Calculated properties

formula, case, functional, remark, transition level below conduction band (0/-1) [eV], transition level below conduction band (-1/-2) [eV], transition level above valence band (0/-2) [eV], transition level above valence band (0/-1) [eV], transition level above valence band (-1/-2) [eV]
interstitial O in amorphous InGaZnO4 (cooling rate of 270 × 10¹² K/s), "at a site where it rests at charge 0 as a peroxide ion, with O bonded to In at 2.18 Å, In at 2.21 Å, and O bonded to In at 2.11 Å", HSE06 (relaxed in HSE06), "a learned potential made the glass; not checked against measurements, and a related check on crystals missed; one site in one model", 0.33, 1.49, 1.76, 2.35, 1.18